Calculated properties

| Crystal | Symmetry | Case | Method | Electronic DOS in a window of about ±0.4 eV centered on the Fermi energy [states/eV per atom] |
|---|---|---|---|---|
| PdNi2S4 | I41/amd | neutral Ni-on-Pd antisite, 28-atom cell | N12 | 0.626 |
| cubic Sr2Ca6RhAg | No. 225 | La at the Sr position (La_{Sr}), 1 in every 8 substituted | SG4 | 0.851 |